Calculated properties

Compound, Space group, System, Functional, Result, observed
Ni2Co3Pd, P-6m2, "(11-20) biaxial strain, ε = -1.5%", EAM (force field), wavenumber of the lowest-lying optical phonon at the Brillouin zone centre (negative if imaginary) 57.11 1/cm, -
Ca3Cd2Cu2As4, P-3m1, "(11-20) in-plane biaxial strain of -2.25%, no out-of-plane cell relaxation", GGA-PBEsol, wavenumber of the lowest-lying optical phonon at the Brillouin zone centre (negative if imaginary) 51.74 1/cm, -
Ba4MgS5, R-3m, at the lattice parameters of Ba4MgSe5, GGA-PBEsol, wavenumber of the lowest-lying optical phonon at the Brillouin zone centre (negative if imaginary) -69.55 1/cm; average electronic part of the relative permittivity 5.134; orientationally averaged refractive index in the long-wavelength limit 2.266; linear birefringence (e-ray index minus o-ray index) -0.005, -
Hf2TiRu3Fe3Sn3, Imm2, -, GGA-PBEsol, wavenumber of the lowest-lying optical phonon at the Brillouin zone centre (negative if imaginary) 111.9 1/cm, -
PdCu4Sb, F-43m, external pressure of 12 GPa, MACE-MPA-0 (machine-learned potential), wavenumber of the lowest-lying optical phonon at the Brillouin zone centre (negative if imaginary) 64.86 1/cm, -
La3CoSn, Pm-3m, -, PET-OMat-S (machine-learned potential), wavenumber of the lowest-lying optical phonon at the Brillouin zone centre (negative if imaginary) 55.04 1/cm, -
LiYSTe, P3m1, -, HISS, wavenumber of the lowest-lying optical phonon at the Brillouin zone centre (negative if imaginary) 102.5 1/cm, -
10H-zinc(II) sulfide, -, "(11-20) biaxial strain, ε = +0.75%", r²SCAN, wavenumber of the lowest-lying optical phonon at the Brillouin zone centre (negative if imaginary) 27.65 1/cm; average electronic part of the relative permittivity 5.423; orientationally averaged refractive index in the long-wavelength limit 2.329, "unstrained ZnS (phase not stated): refractive index = 2.356 (298 K); unstrained ZnS (zincblende, F-43m): electronic permittivity = 5"